Calculated properties

At the r²SCAN level, rhombohedral WZrC₂ in R3̄m shows a bulk modulus of 306 GPa.
At the r2SCAN+rVV10 level, monoclinic IrScO₄ in P2₁/c shows a bulk modulus of 194 GPa.
According to r²SCAN, CaAgAsS3 in P213 has a bulk modulus of 32 GPa.
At the r²SCAN level, scheelite-type ZnSrF₄ shows a bulk modulus of 66 GPa.
According to r2SCAN+U, CuTa16Mo7O48 in P1 has a bulk modulus of 173 GPa.
According to r2SCAN+rVV10, tetragonal TaIn₂NaCs₄S₈ in P4₂/nmc has a bulk modulus of 25 GPa.
At the r²SCAN level, cubic silicon dioxide in Im3̄m shows a bulk modulus of 103 GPa. Experiment gives SiO2 (amorphous, fused silica) a bulk modulus of 36.9 GPa (Corning 7940).
At the r2SCAN+U level, MnAlTi5TaO16 in Cmm2 shows a bulk modulus of 232 GPa.
According to r²SCAN, orthorhombic Fe₃Lu₂O₇ in Pnnm has a bulk modulus of 162 GPa.
According to r2SCAN+U, CsFeGe2O6 in I41/a has a bulk modulus of 36 GPa.
At the r²SCAN level, triclinic N₃H₁₂CsSn₄F₁₂ in P1 shows a bulk modulus of 13 GPa.
According to r²SCAN, La4AgCu3O4Se4 in P-42m has a bulk modulus of 80 GPa.